fluorinated m-HfO2(-111) with 18.3 F/nm², reaction Hf* + 4 F* + 2 THF(g) → Hf vacancy + HfF4(THF)2(g) at a top Hf atom (originally bonded to 6 F; already out on the surface, 6.3 Å from its lattice site), restructured surface, 1.31 nm² supercell by RPBE//r2SCAN+rVV10 (remark: not checked against measurements; the surface has many rebuilt forms, and lower ones may exist; the surface is metastable, as it has a lower form) -> overall reaction energy per atom removed 0.08 eV